Calculated properties

formula  space group  theory  directionally averaged hole effective mass (harmonic mean) [m_e]
Ga5Al3Se5S3  P3m1  LDA  0.547
AlO₆ScY₂  C2/m  WC  1.034